At the DFT-r2SCAN level, the (110) surface plane of CuTiHf (P4/nmm) (10.8 Å thick film) shows a surface energy σ of 2.10 J/m2.
According to DFT-r2SCAN, the (110) surface plane of AgMo₅ (C2/m) (7.7 Å thick film) has a surface energy σ of 2.70 J/m2.